Calculated properties

Calculations on C24H40N2O4 (P-1, triclinic) with r2SCAN+rVV10 yield an electron density of states mass of 13 m_e, an effective density of conduction states at 300 K of 1.2e+21 per cm³, a distance to the next conduction band of 1.06 eV, a hole mass of 16 m_e, a hole density of states mass of 9.0 m_e and an effective density of valence states at 300 K of 6.8e+20 per cm³.